DFT results

compound  symmetry  functional  result
MgNiRh₁₄  P4/mmm  r2SCAN  net magnetization 0.2 μB per atom
Ce₄Mo₄Al₇C₃  P1̄  r2SCAN  enthalpy of formation -0.4 eV per atom
Bi₂MgZrO₆  R3  r2SCAN  effective mass of holes in the a–b plane 2.5 mₑ; hole effective mass along c 11 mₑ
FeGeOSe  P212121  r2SCAN  volume per atom 18 Å³/atom
Cs₂PO₃F  Pnma  HSE06  calculated band gap E_g 6.3 eV
Li₃Mn₂NpSe₆  C2/m  r2SCAN  on-site magnetic moment m_Mn 4.22 Bohr magnetons; on-site magnetic moment m_Np 3.15 Bohr magnetons
V₂CuAu  P4mm  r2SCAN  spin polarization of the density of states at the Fermi level 7 %
CsPbBiI₆  P312  r2SCAN+rVV10  nearest-neighbour Bi–I distance 3.09 Å; nearest-neighbour Pb–I distance 3.22 Å; nearest-neighbour Cs–I distance 3.75 Å
Ca₄P  Pm3̄m  r2SCAN+rVV10  nearest-neighbour Ca–P distance 2.83 Å; shortest Ca–Ca distance 4.00 Å
CdScNpO₆  P3̄1c  HSE06  calculated band gap E_g 2.9 eV
SrZrSi₂O₇  C2  r2SCAN  effective hole mass 4° away from the [101̄] direction 2.5 mₑ; effective hole mass 19° away from the [101] direction 5.0 mₑ; hole mass along the b-axis 7.2 mₑ
Ta₁₀Ga₆N  P3̄1m  r2SCAN  imaginary part of the interband dielectric function at 3 eV 16; imaginary part of the interband dielectric function at 5 eV 10
double perovskite Pr₂CoTiO₆  -  r2SCAN+U  Néel temperature T_N with the 4f magnetic moments neglected 13 K; mean-field transition temperature T_MF without 4f moments 18 K; Curie-Weiss temperature Θ_CW (4f moments not included) -13 K; magnon bandwidth 3.3 meV; maximum magnon velocity 2.0 km s⁻¹
CaRhPdGe₂  I4̄m2  r2SCAN  imaginary part of the interband dielectric function at 3 eV 9.5; imaginary part of the interband dielectric function at 5 eV 5.6
ZnSc₂Se₄  Fd3̄m  r2SCAN  band gap pressure coefficient -26.7 meV/GPa; calculated band-gap deformation potential dE_g/d ln V 1.83 eV; calculated volume deformation potential of the minimum direct band gap 1.83 eV; K 68.6 GPa
C20H24As2Cl2O4S4  P-1  r2SCAN+rVV10  enthalpy of formation -0.2 eV per atom
La6RhSe5  C2/m  r2SCAN+rVV10  volume per atom 28 Å³/atom
LaPd2In  Pmma  r2SCAN  L* (CIELAB colour) 77; CIELAB a* (+ red, − green) 1; yellowness (b*) 5; chroma in the CIE L*a*b* colour space 5
UPH  P-6m2  r2SCAN  principal EFG component V_zz at the P site 0.31 ×10²¹ V/m²; P-site field-gradient asymmetry parameter 0.00; principal EFG component V_zz at the H site -0.58 ×10²¹ V/m²; H-site field-gradient asymmetry parameter 0.00; magnitude of e²qQ/h at the H site 0.040 MHz; position of the highest-frequency peak in the hydrogen NQR spectrum 0.030 MHz
V₄Ge₂C  Pbam  r2SCAN  mean net atomic charge of V from Bader analysis 0.98 e; mean net atomic charge of Ge from Bader analysis -1.01 e; mean net atomic charge of C from Bader analysis -1.88 e
Cr21Fe2C6  Fm-3m  r2SCAN  shear modulus μ 140 GPa; E-modulus 351 GPa; ν 0.25; mass density 7.20 g/cm³; K 237 GPa; A^U 0.03
ScVRh₄Ga₂  P4/mmm  r2SCAN  μ_0M_s 0.20 T; spin polarization of the density of states at the Fermi level 75 %
MnAl₂  C2/c  r2SCAN  number of 3d electrons per manganese atom in filled states 5.9; manganese 3d band centre (filled states only, Fermi level at zero) -2.21 eV; number of 3p electrons per aluminum atom in filled states 2.3; aluminum 3p band centre (filled states only, Fermi level at zero) -3.99 eV
BaRuSbO₆  P312  r2SCAN  magnitude of the Ru spin magnetic moment with spin-orbit coupling 1.57 Bohr magnetons